We ran DFT (r2SCAN) on a (110)-oriented Heusler LiAg2Sn surface and found that its work function is 4.2 eV.